Computed values

HSEsol run on ordered Mg₀.₈Cd₀.₂Te in No. 156 finished: calculated band gap = 2.42 eV
HSE06 hybrid DFT run on V₂ThSrO₈ in No. 119 finished: calculated band gap = 4.67 eV
DD-r2SCANH with spin-orbit coupling run on olivine-type YNaGeO₄ finished: calculated band gap = 7.31 eV
r2SCAN+rVV10 run on Nb₄N₅ in No. 87 finished: calculated band gap = 0.00 eV